## Ca2OF2 in P-3m1
DFT (LDA) results
remark: doubtful
hole mass (harmonic mean over directions): 2.264 m_e

## TiPt2S6 in R-3, under an applied pressure of 6 GPa
r2SCAN+D3(BJ) results
hole mass (harmonic mean over directions): 0.416 m_e

## Ag3NbS3Te in R3m
DFT-r2SCAN results
hole mass (harmonic mean over directions): 0.673 m_e

## Mg2CdSn3O6 in Cm
MGGAC results
hole mass (harmonic mean over directions): 0.876 m_e

## Li2MgSiS4 in I-4, +2% biaxial strain in (001), no Poisson relaxation
DFT-PBEsol results
remark: doubtful
hole mass (harmonic mean over directions): 1.313 m_e

## In4Al2P3As3 in P3m1
DFT-r2SCAN results
hole mass (harmonic mean over directions): 0.216 m_e
median energy of the optical transitions: 4.432 eV

## AlN in Fm-3m, -1% uniaxial strain along [110]
rSCAN results
hole mass (harmonic mean over directions): 0.586 m_e
energy relative to the unstrained cell: 1.574 meV/atom
uniaxial stress, positive in tension: -6.055 GPa

## ClF5 (chlorine pentafluoride) in Cmc21
DFT (LDA) results
remark: doubtful
hole mass (harmonic mean over directions): 3.514 m_e